- TiZrVTe6 (Cm), -0.8% biaxial strain in the (001) plane: HSE06 mean density of states in a window of roughly ±0.2 eV centred on EF 0.192 states/eV per atom, spin polarization near the Fermi level 13.29 %, maximum local spin moment 1.971 μB
- Ir₃Si₂ (P3̄m1, no. 164): r2SCAN mean density of states in a window of roughly ±0.2 eV centred on EF 0.194 states/eV per atom
- Sc3Sn3Si2 (P-62m), +3.6% shear strain between [1-100] and [11-20]: r2SCAN mean density of states in a window of roughly ±0.2 eV centred on EF 0.481 states/eV per atom, strain energy -0.874 meV per atom, σ_shear 0.069 GPa
- AgAuZnGeTe₄ (I4̄, no. 82): BEEF-vdW mean density of states in a window of roughly ±0.2 eV centred on EF 0.141 states/eV per atom
- MoCo3Si4 (R3), +3% biaxial strain in the (10-10) plane: GAM (remark: doubtful: the average over energy may be far from the value at the Fermi level itself, and can even change the other way) mean density of states in a window of roughly ±0.2 eV centred on EF 0.819 states/eV per atom
- Au₃InBi (P3m1, no. 156): HSE06 mean density of states in a window of roughly ±0.2 eV centred on EF 0.292 states/eV per atom
- CrFePt₆ (P4/mmm, no. 123), +1.6% biaxial strain in the (110) plane, other dimensions held: v2-sregTM mean density of states in a window of roughly ±0.2 eV centred on EF 1.104 states/eV per atom, spin polarization near the Fermi level 29.20 %, maximum local spin moment 3.382 μB
- BaScB₂O₆ (R3̄, no. 148), +2% uniaxial strain along [1-100]: r2SCAN mean density of states in a window of roughly ±0.2 eV centred on EF 0.488 states/eV per atom, strain energy 2.107 meV per atom, applied uniaxial stress (σ > 0 for tension) 2.681 GPa
- hematite (Fe₂O₃), +3.38% shear strain between [11-20] and [0001]: PBEsol mean density of states in a window of roughly ±0.2 eV centred on EF 0.737 states/eV per atom, spin polarization near the Fermi level -95.91 %, maximum local spin moment 0.938 μB; vs experiment: unstrained Fe2O3 (hematite, R-3c): ordered moment = 4.9 μB (for Fe, bulk)
- TbPdAl5 (P4/mmm): LDA+U mean density of states in a window of roughly ±0.2 eV centred on EF 0.304 states/eV per atom, spin polarization near the Fermi level -0.22 %, maximum local spin moment 5.962 μB
- SrAg4Ge3 (P4/mmm): LDA (VWN) mean density of states in a window of roughly ±0.2 eV centred on EF 0.375 states/eV per atom
- Sn₂GePb (P6̄m2, no. 187), -0.8% biaxial strain in the (10-10) plane: HSE06 mean density of states in a window of roughly ±0.2 eV centred on EF 0.072 states/eV per atom
- La₂NiAl₄Ge₂ (I4/mmm, no. 139): vdW-DF2 mean density of states in a window of roughly ±0.2 eV centred on EF 0.525 states/eV per atom
- MnTiSb₂ (P3̄m1, no. 164), on the lattice of MnHfSb2: HSE12 mean density of states in a window of roughly ±0.2 eV centred on EF 0.254 states/eV per atom, spin polarization near the Fermi level 79.66 %, maximum local spin moment 4.580 μB
- Ni₂Cu₇ (Immm, no. 71): r²SCAN+rVV10 mean density of states in a window of roughly ±0.2 eV centred on EF 0.630 states/eV per atom
- Ba4SiGe3 (Cm): r²SCAN+D3(BJ)+SOC mean density of states in a window of roughly ±0.2 eV centred on EF 0.283 states/eV per atom